First-principles data

LC-ωPBE-D3(BJ)/SMD//B3LYP-D4 predicts that the aqueous cleavage of the Sn-O bond of Sn(CH3)(OH)2-OSn(OH)2CH3 (a cluster model of a tin-oxo resist) by F⁻ (3 further explicit waters, etchant at 1 mol/L, a path on which the metal first binds the new group) (remark: this method missed its lab check; in ωB97M-V/SMD it lies below a neighboring minimum, so is no barrier from that side; includes the metal's uptake of water; the metal may hold too few waters; forms with a further bridge, which can be much lower, were left out) has a G(TS1) − G(separated reactants) for Sn–F formation at 25 °C of 24.8 kJ/mol.

DLPNO-CCSD(T)/CBS//B3LYP-D4 plus ωB97M-V/SMD solvation predicts that the aqueous cleavage of the Si-H bond of Si(SiH3)(OH)2-H (a cluster model of silicon) by water (3 further explicit waters, in pure water, associative path) (remark: this method missed its lab check; in ωB97M-V/SMD it lies below a neighboring minimum, so is no barrier from that side) has a Gibbs energy change at 25 °C on going from the separated reactants to transition state 1 (Si-O formation accompanied by 2 H transfers) of 100.4 kJ/mol.